DFT results

SrPtAgGa2 in P4/nmm, (100) surface, 6.6 Å film
functional: r2SCAN+SOC
work function Φ: 3.68 eV

ScCoFeGe2 in I-4m2, (100) surface, 7.7 Å film
functional: HSE06
remark: doubtful
work function Φ: 4.39 eV

Ag3CuAl2 in P4mm, (110) surface, 10.7 Å film
functional: HSEsol
work function Φ: 4.50 eV

Co2Ni in I4/mmm, (100) surface, 4.9 Å film
functional: PBEsol
work function Φ: 4.61 eV

IrRhAl2 in Fm-3m, (110) surface, 10.5 Å film
functional: PBEsol
work function Φ: 5.06 eV

In2SnMoO8 in Cmmm, (100) surface, 10.0 Å film
functional: LAK
work function Φ: 7.55 eV

La3Pd3Ge, film with its surfaces parallel to the (010) planes, thickness ≈ 9 Å, indices referred to the ordered cell, Y substituted for the outermost La
functional: PBEsol
work function Φ: 3.51 eV

Sr2CuSi in R3m, (11-20) surface, 8.3 Å film
functional: r2SCAN
work function Φ: 2.76 eV